Simulation summary

2H-tungsten diselenide (#194), pair made of W-site Ta and a H interstitial (Ta_{W}–Hᵢ), 2H polytype, experimental lattice, charge 0, C2v symmetry by r2SCAN -> interatomic distance d_H–W from the defect H, averaged over 2 adjacent W atoms 1.890 Å, net spin magnetic moment 0 Bohr magnetons